Calculated properties

Al$_6$IrCa (P4/mmm) by SevenNet-0 (machine-learned potential) → elastic stiffness c44 20.55 GPa, maximum zone-centre vibrational frequency of the computational cell 390.7 1/cm, Voigt-Reuss-Hill Poisson ratio ν$_{VRH}$ 0.383, longitudinal sound velocity v$_l$ (polycrystalline) 5.173 km/s, S-wave velocity of the polycrystalline material 2.251 km/s, θ$_D$ from the mean sound velocity 281.0 K
In$_2$PdZr (P4/mmm), Cd incorporated on the In sublattice (Cd$_{\mathrm{In}}$), site fraction 1/16 by DFT (r2SCAN) → D(E) averaged from about 0.4 eV below to about 0.4 eV above E$_F$ 0.439 states/eV per atom
Pd$_3$PtTe$_8$(10$\bar{1}$0) slab (P$\bar{3}$m1), 10.5 Å slab by DFT (r2SCAN) → mean nearest-neighbour distance 2.664 Å, film thickness t from the outermost nuclear positions 9.283 Å, minimum distance between any two atoms 2.655 Å
Ti5AlPb2 (I4/mcm), (101) surface, 4.6 Å film by HISS → workfunction 4.02 eV